Bi₂OPb₄ (space group I4/mmm)
functional: DFT-PBEsol
remark: without LO-TO splitting
maximum zone-center phonon frequency (no LO-TO splitting): 140 cm⁻¹

AlInLaY (space group F-43m)
functional: DFT-PBEsol
lowest zone-center optical phonon frequency (negative if imaginary): 127.1 cm⁻¹

Pd₄Si (space group Cmmm)
functional: DFT-HSE06
average DOS within approximately ±0.2 eV of the Fermi level: 0.268 states/eV per atom
G_Hill: 54.54 GPa
VRH Young's modulus: 147.7 GPa
ν_VRH: 0.354
polycrystalline longitudinal sound velocity: 4.926 km/s
polycrystalline transverse sound velocity: 2.339 km/s
experiment: Pd4Si (amorphous): shear modulus = 35.5 GPa (293 K), Young's modulus = 87.9 GPa (298 K, pulse-echo), Poisson's ratio = 0.416 (293 K)

BeC₂ (beryllium acetylide) (space group P4₂/mnm)
functional: DD-r²SCANH
calculated E_g: 3.03 eV